Q: What does harmonic transition-state theory on RPBE//rev-vdW-DF2 give for the reaction Mo(PhEt)2* → Mo(PhEt)* + PhEt* on Mo(110) (PhEt: ethylbenzene) (remark: an adsorbate's ring lies on the surface, and has nearly left its metal; the path may rise further; only an estimate, as no saddle converged)?
A: The log10 of the backward rate constant in s⁻¹ (300 °C, per site at unit coverages) is -20.1.